Calculated properties

Ga$_{6}$Al$_{2}$Se$_{5}$S$_{3}$ in P3m1, phosphorus-on-sulfur substitution (site 2 of 3), 1 out of 9
functional: RS-DDH
calculated gap between filled and empty levels: 0.946 eV
net spin moment of the cell: 1 μB
largest spin moment on one atom: 0.249 μB

BaCrS$_{3}$ in P6$_{3}$/mmc, (10-10)-oriented surface, 22.8 Å thin film
functional: GGA-PBEsol
work function: 4.08 eV

1T-ZrTe$_{2}$
functional: HSE12s
density of states within about 0.4 eV of the Fermi level: 0.182 states/eV per atom

MgZr$_{2}$Au$_{3}$, film, in (101) orientation,, thickness ≈ 12 Å, indexed as {301} in the underlying tetragonal cell, Cu substituted for the outermost Au
functional: GGA-PBEsol
work function: 3.98 eV

TaW3S5Se3 in Cm, neutral S-on-Se antisite (site 1 of 3), 24-atom cell
functional: vdW-DF-cx
density of states within about 0.4 eV of the Fermi level: 0.260 states/eV per atom

CaCo4As2 in P42/mnm
functional: GGA-PBEsol
net moment: 0.15 μB per atom

NiAs-type AlAs in P63/mmc, Cr substituting for Al, 1 in 18
functional: revTPSS
remark: doubtful: it includes the strain energy of another functional's geometry
substitution energy: 0.32 eV

Ge$_{4}$Si$_{11}$C in Pm, neutral silicon-site vacancy (site 8 of 11), 32-atom host supercell, chemical potentials taken from the elemental phases
functional: GGA-PBEsol
defect formation energy: 2.70 eV

Ba$_{2}$ZnAl$_{2}$ in C2/m
functional: BEEF-vdW
density of states within about 0.4 eV of the Fermi level: 0.762 states/eV per atom

SrAl in R-3m, (11-20)-oriented surface, 11.2 Å thin film
functional: HSE06
calculated band gap: 0.00 eV

V6FeIr in Pm-3, Mn substituting for Fe, 1 in 4
functional: HSE06
density of states within about 0.4 eV of the Fermi level: 0.498 states/eV per atom

Sc$_{3}$CuZn$_{3}$Si$_{2}$ in P31m, indium-on-silicon substitution, 1 out of 6
functional: r²SCAN
substitution energy: 1.24 eV

RbK2H2F in I4/mmm, neutral H vacancy, 30-atom cell
functional: LDA
net spin moment of the cell: 1 μB
largest spin moment on one atom: 0.126 μB

Sr2LuNbO6 in P21/c
functional: HSE06
energy of formation: -3.21 eV per atom

Mg$_{2}$Pd$_{8}$Zn in P4/mmm, cadmium-on-palladium substitution (site 1 of 3), 1 out of 32
functional: HSE06
density of states within about 0.4 eV of the Fermi level: 0.423 states/eV per atom

Sc$_{4}$RuZnGa$_{2}$ in R-3m, (10-10)-oriented surface, 4.0 Å thin film
functional: GGA-PBEsol
density of states within about 0.2 eV of the Fermi level: 0.988 states/eV per atom

LaYPdCu in F-43m
functional: optPBE-vdW
remark: doubtful: it includes the strain energy of another functional's geometry
energy of formation: -0.52 eV per atom

Hf3MnIr2 in P4/mmm, (110) surface, 6.9 Å film
functional: HSE06
density of states within about 0.2 eV of the Fermi level: 0.353 states/eV per atom
spin polarisation near the Fermi level: -1.05 %
largest spin moment on one atom: 4.344 μB

MnAu$_{2}$Zn, film, in (110) orientation,, thickness ≈ 9 Å, Ag substituted for the outermost Au
functional: PBEsol+DMFT
largest lasting moment of a d shell in the paramagnet: 3.816 μB
largest instantaneous moment of a d shell: 3.881 μB

SrB2C2 in P4/mbm
functional: PET-OMat-S (machine-learned potential)
shear modulus (Hill average): 87.23 GPa
Young's modulus (Hill average): 211.8 GPa
elastic constant C11: 351.4 GPa
elastic constant C12: 169.6 GPa
elastic constant C13: 18.15 GPa
elastic constant C33: 155.1 GPa

NaLiSiH$_{6}$ in P312, neutral lithium-site vacancy, 72-atom host supercell, chemical potentials taken from the elemental phases
functional: PBEsol+D3(BJ)
remark: doubtful: it includes the strain energy of another functional's geometry
defect formation energy: 3.48 eV

L12 Ag$_{3}$In, gadolinium-on-silver substitution, 1 out of 24
functional: PBEsol+SOC
density of states within about 0.4 eV of the Fermi level: 0.378 states/eV per atom
net spin moment of the cell: 7.172 μB
largest spin moment on one atom: 6.820 μB
largest orbital moment on one atom, in size: 0.067 μB

triclinic CuWO$_{4}$, (110)-oriented surface, 6.9 Å thin film
functional: r²SCAN
remark: not the ground state
ionization potential: 6.47 eV

HgC4N2H4Br2 in C2/m
functional: r²SCAN+rVV10
calculated widest gap near the Fermi level: 2.248 eV
calculated gap between filled and empty levels: 2.248 eV

InGa3PSb3 in P1
functional: r²SCAN+SOC
density of states within about 0.2 eV of the Fermi level: 0.023 states/eV per atom

Zr$_{2}$CoNiSb$_{2}$ in Fdd2, rhodium-on-cobalt substitution, 1 out of 4
functional: r²SCAN
density of states within about 0.4 eV of the Fermi level: 0.456 states/eV per atom

NbPt in Pmma
functional: GGA-PBEsol
density of states within about 0.2 eV of the Fermi level: 0.835 states/eV per atom
mean Fermi velocity: 4.137 10⁵ m/s

RhAsS in Pca2$_{1}$, (010)-oriented surface, 17.3 Å thin film
functional: TASK
calculated smallest direct gap: 0.665 eV

PtNi$_{5}$ in P-3m1, (10-10)-oriented surface, 4.4 Å thin film
functional: HSE06
work function: 4.45 eV

ScPd$_{7}$P$_{2}$ in I4/mmm, neutral phosphorus-on-palladium antisite (11-fold site), 30 atoms per supercell
functional: r²SCAN
density of states within about 0.4 eV of the Fermi level: 0.406 states/eV per atom

MgFe6P4 in P-6m2, As substituting for P (6-fold site), 1 in 12
functional: PBEsol+DMFT
largest lasting moment of a d shell in the paramagnet: 0.501 μB
largest instantaneous moment of a d shell: 1.759 μB

ZrNbTi6Si8 in P2/m
functional: r²SCAN
lattice constant a: 7.289 Å
lattice constant b: 4.316 Å
lattice constant c: 8.460 Å